Calculated properties

compound	symmetry	functional	remark	result
iseite (Mn$_2$Mo$_3$O$_8$)	-	r2SCANh	-	net magnetization 0.00 Bohr magnetons per atom
Ca$_2$F$_2$MgSi(11$\bar{2}$6)	P6$_3$/mmc, hexagonal	r2SCAN	perhaps lowered by a distortion	E$_{surf}$ 0.70 J/m²
MgTe$_9$	C2, monoclinic	r2SCAN+rVV10	-	mean atomic volume 33.2 Å³ per atom
HfZr2As2Te2	R-3m	r2SCAN	-	mass per unit volume 7.29 g cm⁻³; E$_{compound}$ − E$_{competing}$ phases 33 meV per atom; atomisation energy per atom 5.16 eV/atom; density of states at the Fermi energy 0.41 per eV per atom